DFT results

Crystal & System & Method & Remark & Result \\
\hline
hydroxylated (101) face of α-cristobalite SiO2 with 4.9 OH nm⁻² present as single silanols & band of the Si-O stretch of OH bonded to Si (mixed with the bend of OH bonded to Si; motion of the slab's own bonds; 5 modes per cell) at the reacting site before the step O-SiMe3* + HfCl4 → O-HfCl3* + SiMe3Cl (earlier: SiMe3(NMe2) binds at O-H and loses NMe2 as HNMe2), in-plane cell area of 1.6 nm² & rev-vdW-DF2 & - & mean internuclear distance r of the bonds taking part in the stretch 1.644 Å \\
Mo(110) (clean) & band of the C-H stretch of CH bonded to two C and two Mo (4 modes per cell) at the reacting site after the step RuCp2 → Ru(C5H5)* + C5H5*, in-plane cell area of 1.1 nm² & rev-vdW-DF2 & the product may have lower forms & mean internuclear distance r of the bonds taking part in the stretch 1.095 Å \\
amorphous InGaZnO4 surface with 6.9 OH groups per nm² & band of the Ga-O stretch of OH bonded to Ga (the lower in wavenumber of 2 such; one mode per cell) at the reacting site before the step O-H* + O-AlMe2* → (O)2AlMe* + CH4 (earlier: AlMe3 monomer binds at O-H and loses Me as CH4), in-plane cell area of 1.2 nm² & PBEsol & one small patch, and a learned potential made the glass & mean internuclear distance r of the bonds taking part in the stretch 1.830 Å \\
β-phase Si3N4 (0001) surface with areal densities of 6.0 NH2/nm² and 6.0 NH/nm² & band of the Si-N stretch of NH bonded to Hf and Si (one mode per cell) at the reacting site after the step N-H* + Hf(NEtMe)4 → N-Hf(NEtMe)3* + HNEtMe, in-plane cell area of 1.5 nm² & rev-vdW-DF2 & the product may have lower forms & mean internuclear distance r of the bonds taking part in the stretch 1.718 Å \\
hydroxylated monoclinic HfO2(-111), with 2.3 terminal OH and 2.3 bridging OH per nm² & band of the antisymmetric Hf-O stretch of O bonded to three Hf (mixed with the antisymmetric Hf-O stretch of O bonded to two Hf; skeletal bend at Hf bonded to seven O; one mode per cell) at the reacting site after the step O-H* + O-Hf(OH)3* → (O)2Hf(OH)2* + H2O (earlier: HfCl4 binds at O-H and loses Cl as HCl, then H2O replaces the grafted group's Cl with OH, releasing HCl (three times)), 1.3 nm² cell & rev-vdW-DF2 & the product may have lower forms & mean internuclear distance r of the bonds taking part in the stretch 1.978 Å \\
otherwise H-saturated Si(110) surface & band of the Ge-Si stretch of SiH2 bonded to C and Ge (one mode per cell) at the reacting site after the step SiH3CH3(g) → SiH2CH3* + H* (at two bonded surface atoms (bare Ge and bare Ge)), in-plane cell area of 1.3 nm² & rev-vdW-DF2 & the product may have lower forms & mean internuclear distance r of the bonds taking part in the stretch 2.408 Å \\
Ru(0001), with a quarter layer of O in hcp hollows (2×2) & band of the C-H stretch of CH3 bonded to N (the highest in wavenumber of 3 such; 3 modes per cell) at the reacting site after the step Ti(NMe2)4 → Ti(NMe2)3* + NMe2*, in-plane cell area of 1.0 nm² & r²SCAN+rVV10 & the product may have lower forms & mean internuclear distance r of the bonds taking part in the stretch 1.099 Å; axial component of the bond's Cartesian interatomic force constant 28.1 eV/Å² \\
hydroxylated α-Al2O3(0001), with 15.3 bridging OH per nm² & band of the Hf-O stretch of O bonded to two Al and Hf (mixed with the Al-O stretch of O bonded to two Al and Hf; one mode per cell) at the reacting site after the step O-H* + HfCl4 → O-HfCl3* + HCl, 1.4 nm² cell & rev-vdW-DF2 & the product may have lower forms & mean internuclear distance r of the bonds taking part in the stretch 1.990 Å \\